According to PBEsol on rescaled r²SCAN geometries, interstitial O in ZrC [Fm-3m] (O takes a site of C and pushes that atom out, under 1 bar of O2, if no compound forms) (remark: not checked against measurements; beyond the dilute limit, so only a formal value) has a log₁₀ solubility of O (O/host atomic ratio) at 100 °C of 10.8, a log₁₀ solubility of O (O/host atomic ratio) at 400 °C of 4.5 and a log₁₀ solubility of O (O/host atomic ratio) at 800 °C of 1.7.

According to r²SCAN+rVV10 on rescaled r²SCAN geometries, the O interstitial in Ti3SiC2 (titanium silicocarbide) [P63/mmc, no. 194] (O_C plus the kicked-out C atom, p_H2O = p_H2 = 1 bar, competing compounds not considered) (remark: not checked against measurements; the lowest interstitial has a host atom off its site, which may take a high barrier to reach; beyond the dilute limit, so only a formal value) has a log₁₀ solubility of O (O/host atomic ratio) at 100 °C of 5.1, a log₁₀ solubility of O (O/host atomic ratio) at 400 °C of 2.0 and a log₁₀ solubility of O (O/host atomic ratio) at 800 °C of 0.7.